DFT results

AM05 gives Ti2CN [R-3m] ((0001)-plane biaxial strain: +2.25%, cell clamped out of plane) a calculated band gap of 0.00 eV.
As measured, Al0.25Ga0.25In0.5P (alloy, F-43m) has a band gap of 2.25 eV (disordered alloy, at direct-indirect crossover composition). HSE06@PBE predicts that In2GaAlP4 [P-4m2] has a calculated band gap of 2.05 eV.
MS2 gives GaNbO4 (gallium niobate) [Cmmm] (+1% (001) biaxial strain) a calculated band gap of 1.84 eV.
DFT (PBEsol) predicts that W2Rh2C [R-3m] (-1.5% (0001) biaxial strain) has a calculated band gap of 0.00 eV.
When unstrained InF3 (R-3c) is measured, the band gap is 8.2 eV. HSE06@PBE gives InF3 (indium(III) fluoride) [Pm-3m] (-3% (110) biaxial strain) a calculated band gap of 5.96 eV.
HSE06@PBE predicts that MgZnSSe [P3m1] has a calculated band gap of 3.04 eV.
DFT (PBE) predicts that K6IrCrF12 [R-3m] (pressurized to 2 GPa) has a calculated band gap of 2.40 eV.
As measured, PtGa (B20, P213) has a band gap of 0 eV (a metal, no gap). r2SCAN meta-GGA gives PtGa [P4/mmm] a calculated band gap of 0.00 eV.
DFT (PBE) gives Pb5SSe4 [I4/mmm] (-0.75% (110) biaxial strain) a calculated band gap of 0.28 eV.
GW (G₀W₀@PBEsol) gives In2GaAlAs4 [Cm] a calculated band gap of 0.87 eV.
HSE06@PBE gives Li8PtO6 [R-3] a calculated band gap of 3.97 eV.
HSE06@PBE predicts that Mg3ZnO4 [Pm-3m] (-1.6% (001) biaxial strain) has a calculated band gap of 4.03 eV.
HSE06@PBE gives InGaAl2P4 [Pm] (+1.5% uniaxial strain along [010]) a calculated band gap of 2.18 eV.
LAK predicts that Ag7In3 [P3m1] has a calculated band gap of 0.00 eV.
DFT (PBE) gives HfSi3O8 [Fmm2] a calculated band gap of 5.20 eV.
DFT (PBEsol) gives RuVO4 [Cmmm] (-1.5% biaxial strain in the (001) plane) a calculated band gap of 0.00 eV.